DFT results

Formula & Case & Functional & Remark & Ti–S distance for the bond formed in the reaction, in the product [Å] \\
\hline
zinc-blende ZnS(110), with one H2S for each top Zn, a third of them split into SH and H & reaction S-H* + Ti(NMe2)4 → S-Ti(NMe2)3* + HNMe2 (first ligand exchange), 1.22 nm² cell & r²SCAN+rVV10 & the reference surface relaxed to a lower form & 2.45 \\